Simulation summary

* GaP (F-43m), recoiling P atom, bonded to 4 Ga, 144-atom cell at 0 K, kicked along [-0.2 -1 -0.57], 29° from pointing at a bonded neighbour, on a line that passes 1.1 Å from the Ga atom 2.1 Å ahead, one trajectory after a recoil of 20.6 eV: r2SCAN molecular dynamics (remark: may be off, as a trajectory didn't conserve energy well) recoil atom kinetic energy after 436.98 fs 0.05 eV, recoil atom kinetic energy after 654.2 fs 0.23 eV, recoil atom kinetic energy after 977.69 fs 0.09 eV
* GaN (P6₃mc, No. 186), knocked-on nitrogen atom, B4 (wurtzite) structure, knock-on atom with 4 bonds to Ga, 192-atom box at 0 K, knock-on direction [0.11 0.08 -0.19 -1], 10° from aiming at a first neighbour, Ga atom at forward distance 1.9 Å and lateral offset 0.3 Å, one simulation with 32.6 eV initial kinetic energy: r2SCAN molecular dynamics recoil atom kinetic energy after 2.66 fs 26.62 eV, recoil atom kinetic energy after 3.74 fs 17.89 eV, recoil atom kinetic energy after 5.52 fs 3.19 eV, recoil atom kinetic energy after 7.79 fs 10.82 eV, recoil atom kinetic energy after 11.63 fs 16.08 eV, recoil atom kinetic energy after 17.06 fs 10.07 eV